Simulation summary

compound & space group & system & theory & result \\
\hline
Sr3Ru2O7 & I4/mmm & j: 0.53, double counting: following, bands: r2scan, kelvin: 600 & r²SCAN+DMFT at 600 K with J = 0.53 eV & spectral weight on magnetic ions normalised to the total at the poorer edge of the DMFT energy gap, assigned 0 if there is no gap or a broad band sets it 0.00 % \\
orthorhombic SrTcO3 & - & - & r²SCAN+DMFT at 600 K & spectral weight on magnetic ions normalised to the total at the poorer edge of the DMFT energy gap, assigned 0 if there is no gap or a broad band sets it 71 % \\
tetragonal Ti6CN2 & No. 136 & - & PBEsol+DMFT at 600 K with a fixed double counting & spectral weight on magnetic ions normalised to the total at the poorer edge of the DMFT energy gap, assigned 0 if there is no gap or a broad band sets it 0.00 % \\
FeCo3Ge & R-3m & double counting: fixed, bands: pbesol, kelvin: 600 & PBEsol+DMFT at 600 K with a fixed double counting & spectral weight on magnetic ions normalised to the total at the poorer edge of the DMFT energy gap, assigned 0 if there is no gap or a broad band sets it 0.00 % \\
SnV3O9 & Cc & - & PBEsol+DMFT at 600 K & spectral weight on magnetic ions normalised to the total at the poorer edge of the DMFT energy gap, assigned 0 if there is no gap or a broad band sets it 31 % \\
Co2ZnSi & P4/mmm & - & PBEsol+DMFT at 600 K with a fixed double counting & spectral weight on magnetic ions normalised to the total at the poorer edge of the DMFT energy gap, assigned 0 if there is no gap or a broad band sets it 0.00 % \\
tetragonal MnCoGa & No. 107 & - & PBEsol+DMFT at 600 K with a fixed double counting & spectral weight on magnetic ions normalised to the total at the poorer edge of the DMFT energy gap, assigned 0 if there is no gap or a broad band sets it 0.00 %; site-averaged persistent magnetic moment μ_Mn in DMFT 3.27 Bohr magnetons \\
monoclinic ZnRuO4 & No. 13 & double counting: following, bands: pbesol, kelvin: 600 & PBEsol+DMFT at 600 K & spectral weight on magnetic ions normalised to the total at the poorer edge of the DMFT energy gap, assigned 0 if there is no gap or a broad band sets it 0.00 % \\